Computed values

## Hf2Ni [I4/mcm], r2SCAN structure
LAK results
vF (Fermi-surface average): 2.59 ×10⁵ m/s

## amorphous In-Ga-Zn-O (In:Ga:Zn = 2:3:1), O atom (bonded to 3 Ga; 3.01 Å from the defect) at an O vacancy (charge +2; the missing O was bonded to 1 In and 2 Ga; nearest metals In at 2.1 Å, Ga at 2.3 Å, Ga at 2.5 Å, Ga at 2.6 Å and Ga at 3.5 Å)
HSE06 on r2SCAN geometries results
remark: such values missed their lab check; a learned potential made the glass
C_Q (e²qQ/h) of ¹⁷O: 5.09 MHz

## bare Cu(111), reaction MoCl3* → MoCl2* + Cl* (further dissociation; following MoCl5 → MoCl4* + Cl* and then MoCl4* → MoCl3* + Cl*; the grafted Mo is bonded to four Cu of the surface), 0.88 nm² cell
transition-state theory on rev-vdW-DF2//r2SCAN+rVV10 results
remark: not checked against measurements
log10 of the rate constant in s⁻¹ at 100 °C: 7.0
log10 of the rate constant in s⁻¹ at 200 °C: 8.0
log10 of the rate constant in s⁻¹ at 300 °C: 8.7
log10 of the rate constant in s⁻¹ at 400 °C: 9.2

## amorphous InGaZnO4 quenched at 270 K/ps, In atom (with a share of the trapped electrons; neighbours O at 2.07, 2.09 and 2.26 Å; nearest metal Ga at 2.63 Å; 3.97 Å from the defect) at interstitial H (charge -1; as a hydroxyl; nearest metals Ga at 2.2 Å, Ga at 2.3 Å, Ga at 2.6 Å, Zn at 2.7 Å and Ga at 2.8 Å)
LAK on r2SCAN geometries results
remark: such values missed their lab check, which had only other elements; a learned potential made the glass; metals trap two of the electrons, and in HSE06 such forms are almost never as stable as charge +1; includes a lasting rearrangement of the glass; the sign means little, as η is near 1
¹¹⁵In NMR quadrupolar coupling parameter C_Q: 417 MHz
quadrupolar asymmetry: 0.95

## hexagonal tantalum mononitride [No. 187], vacancy-mediated migration of Co, on N's site, paired with a vacancy of N
RPBE on r2SCAN geometries results
remark: the same calculation in r2SCAN missed its lab check; a lower path may be missing
Q at fixed vacancy concentration: 1.92 eV

## H2O on Ge(111) whose top Ge atoms each carry one Cl, coverage 0.80 per nm², intact
HSE06-D3//r2SCAN+rVV10 results
remark: not checked against measurements
adsorption energy, negative when adsorption is favourable: -0.12 eV

## bond-breaking step that turns adsorbed C2H2 into adsorbed CHC plus hydrogen adatom on Al/Co-terminated CoAl(110)
r2SCAN+rVV10//rev-vdW-DF2 results
remark: the same calculation in rev-vdW-DF2 missed its lab check; the slab's lower magnetic state isn't used
energy barrier for the surface reaction from the adsorbed initial state: 1.26 eV
TS energy vs. gas-phase reactant: -2.22 eV

## amorphous In-Ga-Zn-O (In:Ga:Zn = 3:1:2), In atom (with a share of the trapped electrons; neighbours O at 2.10, 2.19, 2.22 and 2.34 Å; nearest metal In at 2.81 Å; 3.29 Å from the defect) at interstitial H (charge -1; as a hydroxyl; nearest metals In at 2.6 Å, In at 2.7 Å, In at 3.0 Å, In at 3.0 Å and In at 3.1 Å)
HSE06 on r2SCAN geometries results
remark: such values missed their lab check, which had only other elements; a learned potential made the glass; the structure isn't a minimum in HSE06; it may ionize in a larger cell; metals trap two of the electrons, and in HSE06 such forms are almost never as stable as charge +1; includes a lasting rearrangement of the glass
¹¹⁵In NMR quadrupolar coupling parameter C_Q: -252 MHz
quadrupolar asymmetry: 0.20

## gas-phase reaction Fe(nacnac)3 → Fe(nacnac)2 + nacnac, nacnac: N,N'-dimethyl-2,4-pentanediiminato
ωB97M-V//PBE0-D3(BJ) results
remark: not checked against measurements; the functionals disagree widely; a ground state's spin is unsure
bond-breaking enthalpy at 298 K: 159.8 kJ mol⁻¹
free energy change ΔG for the reaction at 298 K, 1 bar: 67 kJ mol⁻¹
free energy change ΔG for the reaction at 500 K, 1 bar: 7 kJ mol⁻¹
free energy change ΔG for the reaction at 700 K, 1 bar: -51 kJ mol⁻¹

## Ti_2 on ML 1T-HfS2, lowest heaped or upright form
r2SCAN+rVV10 results
remark: its magnetic state differs between methods
smallest Ti-Ti separation within the cluster: 2.47 Å
min. distance to a surface sulfur atom: 2.36 Å
total Bader charge of the cluster: 1.44 e
net spin magnetisation of the cluster by Hirshfeld partitioning: 5.5 Bohr magnetons
cluster adhesion energy referenced to the unrelaxed gas-phase cluster in its supported shape (positive means bound): 3.97 eV

## cubic scandium trialuminide [No. 221], L12 structure, in tension along [111], other stresses relaxed
r2SCAN results
E (small strain): 200 GPa

## elemental silicon, substitutional Sr
HSE06 results
closest strontium–silicon distance, charge state -2: 2.97 Å
off-center distance of the Sr dopant, charge state -2: 1.19 Å

## bare W(110) slab, reaction Hf(NEtMe)4 → C12H31HfN4* + H* (by C-H scission; Hf(NEtMe)4 = tetrakis(ethylmethylamido)hafnium) at a full inhibitor layer of trimethoxy(propyl)silane (bound by Si(nPr)(OMe)3 → SiC5H13O2* + CH2O* + ½ H2; 2.0 per nm²), 1.48 nm² cell, gas at 10 Pa
transition-state theory on r2SCAN+rVV10 results
remark: not checked against measurements; a product has no bond to the surface, and might desorb; an unconfirmed saddle; the inhibitors move aside, over an unknown barrier; with estimated vibrations
log10 of the rate constant of the reverse reaction in s⁻¹ at 250 °C: 6.6

## V_O near the a-SiO2/a-InGaZnO4 interface, model 2, 5.7 Å into the amorphous SiO2 from interface 2, at a site bonded to 2 Si, Fermi level at the VBM of amorphous InGaZnO4, against O2 molecules
r2SCAN results
remark: one site in one model; not converged with the cell's size; not checked against measurements
formation energy, charge state +1: 4.24 eV

## Si(001)-(2×1) with all other surface sites capped by H, reaction Si2H6(g) → SiH3* + SiH3* (dissociative adsorption; SiH3 goes to the Si atom and SiH3 to the Ga atom) at the two atoms of one dimer (bare Si and bare Ga), 2.36 nm² cell
transition-state theory on HSE06-D3(BJ)//r2SCAN+rVV10 with a CCSD(T) cluster correction results
remark: r2SCAN+rVV10 missed its lab check on barriers
log10 k_ads→TS (k in s⁻¹) at 800 °C: 9.1
log10 k_ads→TS (k in s⁻¹) at 1000 °C: 9.6

## a parallel bilayer of MoS2 midway between AbA BcB and AbA CaC stacking, under a vertical pressure of 1 GPa, sites lettered from the bottom, anions in capitals
r2SCAN+rVV10 results
remark: not checked against measurements
GSFE (enthalpy) w.r.t. AbA BcB stacking: 20.11 meV per unit cell
spacing of the atomic planes bounding the van der Waals gap: 3.093 Å